We ran r2SCAN+rVV10 on a free-standing (101) film of 10 cation layers cut from polar orthorhombic (Pca21) HfO2 (polar axis c, bare) (remark: not checked against measurements; includes the effect of the field from its faces' net charge; it may have no barrier to the lower form; only metastable) and found that its slab energy in excess of the bulk crystal divided by the total area of both surfaces is 2.465 J/m2, its total energy relative to the bulk m-phase (P21/c) is 604.7 meV per cation and its E_rel with respect to the lowest minimum located for this film is 11 meV per cation.

When a free-standing (101) film of 8 cation layers cut from polar orthorhombic (Pca21) Hf0.5Zr0.5O2 (polar axis c, Hf and Zr in alternate planes, at +3% biaxial strain, with 1 × (OH⁻ added on the positive face and H⁺ added on the negative face) per 39 Å² cell) is calculated with r2SCAN+rVV10 (remark: not checked against measurements; includes the effect of the field from its faces' net charge), the excess energy per surface area (mean of both faces, relative to the equally strained crystal and free H2O at 0 K) is 1.447 J/m², the energy relative to the bulk monoclinic (P21/c) phase without strain and free H2O at 0 K is 543.3 meV per cation and the ΔE per surface charge pair added by H2O uptake, vs. the bare slab (negative if favorable) is -2.630 eV.

When a free-standing (111) slab of polar orthorhombic (Pca21) ZrO2 with 5 cation layers (polar axis: c, cell: 1x2 (92 Å²), positive face: F⁻ added, negative face: F replaces O, 3 of each per cell) is calculated with r2SCAN+rVV10 (remark: not checked against measurements; includes the effect of the field from its faces' net charge), the slab excess energy over the bulk crystal and isolated HF and H2O at 0 K, divided by the combined area of both faces is 0.777 J/m2, the formation energy relative to bulk monoclinic P21/c and gas-phase HF and H2O at 0 K is 256.6 meV per cation and the energy change ΔE on adding charges to the faces of the bare film by uptake of HF and loss of H2O (per pair, negative when favoured) is -3.092 eV.